compound  space group  method  remark  result
α-NaVO3  -  DFT (r2SCAN)  -  elongation ratio of the Wulff shape 1.78; equilibrium morphology flatness 1.06; dominant facet family's share of the equilibrium crystal shape (ECS) area 59 %; average surface energy γ_avg of the Wulff particle 0.42 J/m^2; 5 nm particle formation energy -2.450 eV atom⁻¹; equilibrium crystal shape (ECS) sphericity Ψ 0.845
tetragonal Au2 O8 Sr5  I4/mmm, No. 139  DFT (r2SCAN)  -  elongation ratio of the Wulff shape 1; equilibrium morphology flatness 1.51; dominant facet family's share of the equilibrium crystal shape (ECS) area 82 %; average surface energy γ_avg of the Wulff particle 0.89 J/m^2; 5 nm particle formation energy -2.084 eV atom⁻¹; equilibrium crystal shape (ECS) sphericity Ψ 0.87
orthorhombic Ga1 Y1  Cmcm, No. 63  DFT (r2SCAN)  -  elongation ratio of the Wulff shape 1.05; equilibrium morphology flatness 1.274; dominant facet family's share of the equilibrium crystal shape (ECS) area 52 %; average surface energy γ_avg of the Wulff particle 1.08 J/m^2; 5 nm particle formation energy -0.546 eV atom⁻¹; equilibrium crystal shape (ECS) sphericity Ψ 0.88
monoclinic Ca2 O8 V3  C2/m, No. 12  DFT (r2SCAN)  -  elongation ratio of the Wulff shape 1.35; equilibrium morphology flatness 1.03; dominant facet family's share of the equilibrium crystal shape (ECS) area 42 %; average surface energy γ_avg of the Wulff particle 0.73 J/m^2; 5 nm particle formation energy -2.853 eV atom⁻¹; equilibrium crystal shape (ECS) sphericity Ψ 0.90
orthorhombic Sb1 Sc6 Se4  Cmcm, No. 63  r²SCAN+rVV10  -  elongation ratio of the Wulff shape 1.2; equilibrium morphology flatness 1.014; dominant facet family's share of the equilibrium crystal shape (ECS) area 49 %; average surface energy γ_avg of the Wulff particle 0.89 J/m^2; 5 nm particle formation energy -1.404 eV atom⁻¹; equilibrium crystal shape (ECS) sphericity Ψ 0.88
orthorhombic La1 O3 V1  Pnma, No. 62  DFT (r2SCAN)  -  elongation ratio of the Wulff shape 1.03; equilibrium morphology flatness 1.03; average surface energy γ_avg of the Wulff particle 1.331 J/m^2; 5 nm particle formation energy -3.159 eV atom⁻¹; equilibrium crystal shape (ECS) sphericity Ψ 0.92
orthorhombic Al1 C1 Nb3  Cmcm, No. 63  DFT (r2SCAN)  -  elongation ratio of the Wulff shape 1.01; equilibrium morphology flatness 1.13; dominant facet family's share of the equilibrium crystal shape (ECS) area 34 %; average surface energy γ_avg of the Wulff particle 2.503 J/m^2; 5 nm particle formation energy -0.221 eV atom⁻¹; equilibrium crystal shape (ECS) sphericity Ψ 0.93
IrSb  P63/mmc  DFT (r2SCAN)  -  elongation ratio of the Wulff shape 1.35; equilibrium morphology flatness 1; dominant facet family's share of the equilibrium crystal shape (ECS) area 34 %; average surface energy γ_avg of the Wulff particle 1.09 J/m^2; 5 nm particle formation energy -0.062 eV atom⁻¹; equilibrium crystal shape (ECS) sphericity Ψ 0.94
HgIn4Se3  Pmn21  r²SCAN+rVV10  with most of the surface rearranged  elongation ratio of the Wulff shape 1; equilibrium morphology flatness 1.027; average surface energy γ_avg of the Wulff particle 0.36 J/m^2; 5 nm particle formation energy -0.282 eV atom⁻¹; equilibrium crystal shape (ECS) sphericity Ψ 0.96
Zr3NiO  Cmcm  DFT (r2SCAN)  -  elongation ratio of the Wulff shape 1.03; equilibrium morphology flatness 1.18; dominant facet family's share of the equilibrium crystal shape (ECS) area 24.7 %; average surface energy γ_avg of the Wulff particle 1.80 J/m^2; 5 nm particle formation energy -1.168 eV atom⁻¹; equilibrium crystal shape (ECS) sphericity Ψ 0.94
cubic As3 Bi1 Ga4  P-43m, No. 215  r²SCAN+rVV10  -  elongation ratio of the Wulff shape 1; equilibrium morphology flatness 1; dominant facet family's share of the equilibrium crystal shape (ECS) area 96 %; average surface energy γ_avg of the Wulff particle 0.684 J/m^2; 5 nm particle formation energy -0.136 eV atom⁻¹; equilibrium crystal shape (ECS) sphericity Ψ 0.92
tetragonal N4 Nb1 Ti4  I4/m, No. 87  DFT (r2SCAN)  -  elongation ratio of the Wulff shape 1; equilibrium morphology flatness 1.06; dominant facet family's share of the equilibrium crystal shape (ECS) area 65 %; average surface energy γ_avg of the Wulff particle 1.703 J/m^2; 5 nm particle formation energy -1.540 eV atom⁻¹; equilibrium crystal shape (ECS) sphericity Ψ 0.81